| formula | symmetry | system | method | theoretical lowest direct band-gap energy E$_{dir}$ [eV] |
|---|---|---|---|---|
| half-Heusler ScAuSn | F-43m | -1% uniaxial strain along [001] | HSEsol | 1.666 |